DFT results

## metallic rhodium in Fm-3m, single B-step kink (close-packed step, triangular microfacet) on (111), unreconstructed, from the vicinal (9 11 5) surface with kinks 6.7 Å apart and terraces 7.7 Å wide
DFT-PBEsol results
remark: the same calculation in r2SCAN+rVV10 missed its lab check
kink formation energy: 292 meV
mean distance between thermal kinks (estimated at 25 °C for independent kinks): 11000 nm
mean distance between thermal kinks (estimated at 200 °C for independent kinks): 170 nm
mean distance between thermal kinks (estimated at 400 °C for independent kinks): 21 nm

## copper in Fm-3m, single B-step kink (close-packed step, triangular microfacet) on (111), unreconstructed, from the vicinal (17 19 9) surface with kinks 11.4 Å apart and terraces 7.3 Å wide
RPBE on rescaled PBEsol geometries results
remark: the same calculation in r2SCAN+rVV10 missed its lab check; not converged with the slab's thickness or the k-mesh
kink formation energy: 107 meV
mean distance between thermal kinks (estimated at 25 °C for independent kinks): 8.3 nm
mean distance between thermal kinks (estimated at 200 °C for independent kinks): 2.0 nm
mean distance between thermal kinks (estimated at 400 °C for independent kinks): 1.0 nm